Simulation summary

copper alloyed with 0.17% silver and having 80 nm grains with Σ5(310) boundaries by PBE with saddles → solute left in the grains 0.030 at%, segregation energy -0.693 eV
copper alloyed with 0.07% indium and having 120 nm grains with Σ5(310) boundaries by PBE segregation energy in McLean's isotherm → solute left in the grains 0.000 at%